1. C10H6As4O4 [Fmmm]: rev-vdW-DF2 calculated energy band gap 0.00 eV